Calculated properties

According to PET-OMAD-S (machine-learned potential), rhombohedral Li$_2$PbGeCl$_6$ (R3) has an enthalpy of formation of -1.33 eV per atom.

According to DFT (PBEsol), tetragonal BaPd$_2$Ag$_4$ (I4/mmm) has an enthalpy of formation of -0.17 eV per atom.

At the DFT (PBEsol) level, Sr2TeSeV4O16 (C2/m) shows an enthalpy of formation of -2.13 eV per atom.

At the DFT (PBEsol) level, orthorhombic V$_4$Mo$_2$MnFe (Pmm2) shows an enthalpy of formation of -0.17 eV per atom.

According to PET-OMat-S (machine-learned potential), FeIrGa (P-62m) has an enthalpy of formation of -0.17 eV per atom.

At the hybrid DFT (HSE06) level, monoclinic In$_2$GaP$_3$ (Cm) shows an enthalpy of formation of -0.37 eV per atom.

At the PET-OMat-S (machine-learned potential) level, trigonal Ni$_2$AgIn$_2$ (P3m1) shows an enthalpy of formation of -0.06 eV per atom.

At the DFT (PBEsol) level, HfW2TiO8 (Immm) shows an enthalpy of formation of -2.61 eV per atom.